Computed values

At the PBE0-D3(BJ)/SMD//B3LYP-D4 level, Ga-P bond breaking by OH⁻(aq) in GaP modeled as a Ga(OH)₂(H₂O)-PH₂ cluster (1 further explicit water, etchant at 1 mol/L, an alternative to the lowest path found, hydrolysis) (remark: this method missed its lab check; the metal has fewer neighbors than in many solids, so may react far more easily than its film; the metal may hold too few waters; with so few waters the separated reactants lie too high, so the etchant seems too reactive; ωB97M-V's barriers on metals are below measured ones) shows a Gibbs energy barrier at 25 °C (largest rise from the reactants or any minimum reached first) of 111.7 kJ/mol.

According to r²SCAN, an O atom (bonded to 3 In and 1 Zn; 3.21 Å from the defect) at an O vacancy holding one H (charge +1; as H on metal; the missing O was bonded to 3 In; nearest metals In at 2.0 Å, In at 2.1 Å, In at 2.2 Å, In at 3.2 Å and Ga at 3.6 Å) in amorphous indium gallium zinc oxide with an atomic ratio of In:Ga:Zn = 3:1:1 (remark: not checked against measurements; a learned potential made the glass; without the cell's charged background, about 0.2 eV higher per unit of positive charge; with the core hole its sign may differ) has an initial-state O 1s binding-energy shift (relative to its element's mean in the defect-free film) of -0.13 eV and an initial-state O 1s binding-energy shift (relative to the same atom without the defect) of 0.20 eV.

At the LAK on r2SCAN geometries level, Ga-doped ZnO (P63mc, 1.39% of Zn sites substituted, 5.9×10²⁰ cm⁻³) (periodic charge-neutral doping, pristine r2SCAN lattice constants, SOC not included) (remark: the same calculation in HSE06 missed its lab check) shows a calculated change in the band gap (undoped host with as many electrons in jellium) of -0.004 eV, a rise of the absorption edge (undoped host with as many electrons in jellium) of 0.920 eV, an optical effective mass (undoped host with as many electrons in jellium) of 0.398 m_e and a unscreened plasma energy (undoped host with as many electrons in jellium) of 1.43 eV.

At the r²SCAN level, a Zn atom (bonded to 4 O; 2.82 Å from the defect) at interstitial H (charge -1; as a hydroxyl; nearest metals Zn at 2.4 Å, Zn at 2.4 Å, Zn at 2.6 Å, Zn at 2.8 Å and Zn at 2.9 Å) in amorphous In-Zn oxide (In:Zn = 1:5) (remark: not checked against measurements; a learned potential made the glass; it may ionize in a larger cell; metals trap two of the electrons, and in HSE06 such forms are almost never as stable as charge +1; includes a lasting rearrangement of the glass; without the cell's charged background, about 0.2 eV higher per unit of positive charge; with the core hole its sign may differ) shows an initial-state Zn 1s binding-energy shift (relative to its element's mean in the defect-free film) of -0.19 eV and an initial-state Zn 1s binding-energy shift (relative to the same atom without the defect) of 0.12 eV.

According to r²SCAN, an O atom (bonded to 1 In, 1 Ga and 2 Zn; 3.24 Å from the defect) at interstitial H (charge -1; as H on metal; nearest metals Zn at 1.6 Å, In at 1.9 Å, Zn at 2.6 Å, Ga at 3.0 Å and In at 3.3 Å) in amorphous InGaZnO₄ (remark: such values missed their lab check; a learned potential made the glass; usually not the lowest form at this charge) has a quadrupole coupling C_Q of ¹⁷O of -3.54 MHz and a field-gradient asymmetry η of 0.62.

At the RPBE//rev-vdW-DF2 level, the splitting of RuCl₂(CO)* into RuCl₂* and CO* on the RuAl(100) surface with aluminum as the outermost layer (remark: this method puts whole depositions too far uphill) shows a reaction energy (each species adsorbed separately) of 1.31 eV.

According to r2SCAN+rVV10 on rescaled rev-vdW-DF2 geometries, substitutional Ge at the Al site 2.2 Å below the Al/Ir-terminated IrAl(110) surface (remark: the same calculation in rev-vdW-DF2 missed its lab check on pure metals) has a substitution energy (Ge taken from solid Ge, Al returned to solid Al) of 1.83 eV and a segregation energy (from the like site 4.4 Å deep, negative if this site is favored) of -0.42 eV.

According to PBEsol on HSE06 geometries, the N_Si–B_Si pair in diamond cubic elemental silicon (Fd-3m, #227) (charge -1, spin 1/2, about C3v symmetry, nucleus: Si with 4 Si at 2.36 to 2.38 Å, 3.78 Å from the atom with the most spin, mean of 6 alike) (remark: sensitive to the k-mesh) has a net spin on the atom (in its Voronoi cell) of 0.011 electrons.

At the r2SCAN+rVV10//rev-vdW-DF2 level, the reaction CHCO* → CH* + CO* on Ru(10-15) (remark: the same calculation in rev-vdW-DF2 missed its lab check) shows an activation barrier from the adsorbed reactant of 0.68 eV.

At the HSE06 level, interstitial H near the interface of amorphous Al2O3 on amorphous In3GaZn2O8 (0.2 Å into the amorphous Al2O3 from interface 2, bonded to 1 O at charge +1, bonded to 1 Ga at charge -1) (remark: one site in one model; one charge is only metastable; the H stays a proton, with its electrons on the stack's own atoms; this method missed its lab check; includes rebonding) shows a vertical level above valence band of amorphous In3GaZn2O8 (charge 0 to +1) of 1.27 eV, a relaxation energy after the vertical transition (charge 0 to +1) of 3.55 eV and a mass-weighted displacement ΔQ between the charge states (+1/0) of 13.3 amu^½ Å.

At the transition-state theory with Eckart tunneling on r2SCAN-D4//ωB97X-D3(BJ) level, the gas-phase oxidative-addition pathway from Co(CH₂CHCH₂)(CO)₂ + H₂ to CoH₂(CH₂CHCH₂)(CO)₂ (remark: the same calculation in ωB97M-V missed its lab check on rates; may be far slower at low pressure) shows a log10 of the rate constant in cm³ molecule⁻¹ s⁻¹ (100 °C, high-pressure limit) of -14.8, a log10 of the rate constant in cm³ molecule⁻¹ s⁻¹ (200 °C, high-pressure limit) of -14.3, a log10 of the rate constant in cm³ molecule⁻¹ s⁻¹ (300 °C, high-pressure limit) of -13.9 and a log10 of the rate constant in cm³ molecule⁻¹ s⁻¹ (400 °C, high-pressure limit) of -13.6.

At the r2SCAN with spin–orbit coupling + Boltzmann transport with a constant mean free path level, Re₂BiO₆ (C2/c, #15) (r2SCAN-relaxed structure, b < c < a) (remark: not checked against measurements) shows a transverse orbital magnetoresistance Δρ/ρ (averaged over three axes, with field times mean free path at 100 T nm) of 1.1 %, a transverse orbital magnetoresistance Δρ/ρ (averaged over three axes, with field times mean free path at 1000 T nm) of 47 %, a longitudinal orbital magnetoresistance Δρ/ρ (averaged over three axes, with field times mean free path at 100 T nm) of 0.48 % and a longitudinal orbital magnetoresistance Δρ/ρ (averaged over three axes, with field times mean free path at 1000 T nm) of 15 %.

At the HSE06 on r2SCAN+rVV10 geometries level, polar orthorhombic (Pca21) Hf₀.₅Zr₀.₅O₂ with Ca on 6.25% of the cation sites and Nb on 12.5% of the cation sites (fully relaxed Hf₁₃Zr₁₃Nb₄Ca₂O₆₄ supercell, one special quasi-random structure) (remark: not checked against measurements) shows a calculated band gap (counting any defect levels) of 4.41 eV.

At the a mean-field microkinetic model on optB88-vdW//rev-vdW-DF2 (worse than guessing on published processes) level, thermal ALD of Ir on Ir(211) from Ir(CH2CHCHCH2)Cp, then H2 (doses: 10 Pa for 2 s then 100 Pa for 10 s, with 5 s purges) (remark: this model missed its lab check; every site acts as a step edge in the model; the precursor already loosens a ligand as it lands; the model has no sink for the precursor's carbon, so any that stays limits growth; the window has gaps) shows a lowest temperature of the ALD window (scanned from 50 to 400 °C) of 50 °C.

At the HSE06 level, Cu_Si in low quartz (silicon(IV) oxide) (charge +1, spin 2, about C2 symmetry, nucleus: O with 1 Si at 1.65 Å and 1 Cu at 1.74 Å, 1.74 Å from the atom with the most spin, mean of 2 alike) (remark: a lower, rearranged state exists) shows a principal ¹⁷O hyperfine value (smallest in size) of 5.95 MHz, a principal ¹⁷O hyperfine value (middle in size) of -9.28 MHz, a principal ¹⁷O hyperfine value (largest in size) of -40.0 MHz and a core-polarization part of the isotropic ¹⁷O hyperfine coupling of 16.7 MHz.

At the scalar-relativistic CCSD(T) level, an isolated pair of neutral Cu and Hf atoms (lowest electronic state found, head-on collision, by centre-of-mass energy) (remark: not checked against measurements; lacks spin-orbit coupling, which matters here) shows a distance of closest approach (at 3 eV) of 1.759 Å, a distance of closest approach (at 10 eV) of 1.538 Å and a distance of closest approach (at 30 eV) of 1.315 Å.

According to r2SCAN + transition-state theory, oxygen vacancy in amorphous In–Ga–Zn–O (In:Ga:Zn = 2:1:1) (realization no. 5 of the 171-atom cell) (remark: a learned potential made the glass; not checked against measurements) has a log10 of the defect's diffusivity in cm²/s (charge +2, at 100 °C) of -21.5, a log10 of the defect's diffusivity in cm²/s (charge +2, at 200 °C) of -17.4, a log10 of the defect's diffusivity in cm²/s (charge +2, at 300 °C) of -14.7 and a log10 of the defect's diffusivity in cm²/s (charge +2, at 400 °C) of -12.8.

According to ωB97M-V//ωB97X-D3(BJ), gaseous GeF3(NMe3) (name: trifluoro(trimethylamine)germanium) (remark: not checked against measurements) has an adiabatic electron affinity (the anion is in loosely held pieces) of 3.13 eV.

According to r2SCAN with spin–orbit coupling, CaAu2 (Imma) (r2SCAN structure, axes a < b < c) has a ballistic conductance per area (across the (111) plane) of 0.498 ×10¹⁵ S/m².

At the r2SCAN+rVV10 level, the band of the twist of GeH2 bonded to two Ge (mixed with the wag of GeH2 bonded to two Ge; 2 modes per cell) at the reacting site before the step H* + H* → H2(g) (with both atoms from the first of two neighbouring top atoms that aren't dimerised (GeH-H and GeH-H); each site atom also has an outer H) on H-covered Ge(001)-2×1 (2.6 nm² cell) shows a harmonic wavenumber of the band's lowest mode of 556 cm-1 and a harmonic wavenumber of the band's highest mode of 561 cm-1.

At the CCSD(T)//ωB97X-D3(BJ) level, the process e⁻ + Si(SiH₃)Cl₃ → SiCl₃ + SiH₃⁻ (dissociative attachment, gas phase) (remark: not checked against measurements) shows a thermochemical threshold energy at 0 K of 1.95 eV.

At the r2SCAN + Landauer transport level, C solute at the Σ13(431)[-111] symmetric tilt grain boundary of fcc Cu (interstitial solute, N/A = 1.02 nm⁻²) (remark: this method missed its lab check on pure metals' clean boundaries; the solute changed the boundary's structure; may not be converged) shows a specific resistance added to the clean boundary's of 0.116 fΩ m², a specific resistance of 0.258 fΩ m², a mean electron reflection probability of 23.0 % and a Landauer conductance per area of 0.8915 ×10¹⁵ S/m².

At the DD-RSH-CAM level, Sn_La in rhombohedral perovskite lanthanum aluminum oxide (remark: r2SCAN misplaces the host's 4f levels; the host's gap may be too wide; this method missed its lab check) shows a transition level above valence band (+1/-1) of 3.14 eV and a transition level below conduction band (+1/-1) of 3.24 eV.

According to HSE06-D3//r2SCAN+rVV10, SiH₃Cl adsorbed at the hydroxylated (001) surface of anatase TiO₂, with a terminal OH density of 4.7 nm⁻² (associative (non-dissociative) adsorption at 0.78 nm⁻²) (remark: not checked against measurements; partly dissociated, with a bond stretched by over 18%; the real surface's reconstruction is left out) has an adsorption energy (negative if bound) of -0.76 eV.